{"formula": "double perovskite Sm₂NiMnO₆", "case": "300 K", "xc": "r2SCAN+U", "κ_L along a in a single 100 nm grain [W/m-K]": 4.1, "lattice thermal conductivity along the b axis within a single 100 nm grain [W/m-K]": 3.6, "single-grain lattice thermal conductivity κ_l (c axis, 100 nm grain) [W/m-K]": 4.3}
{"formula": "barium tetragermanate-type BaSi₄O₉", "sg": "P321", "case": "electrons", "xc": "r2SCAN + spin-orbit coupling", "Seebeck coefficient α for a doping density of 1e+18/cm³ at 900 K [μV K⁻¹]": -616, "Seebeck coefficient α for a doping density of 1e+19/cm³ at 900 K [μV K⁻¹]": -419, "Seebeck coefficient α for a doping density of 1e+20/cm³ at 900 K [μV K⁻¹]": -232, "Seebeck coefficient α for a doping density of 1e+21/cm³ at 900 K [μV K⁻¹]": -100}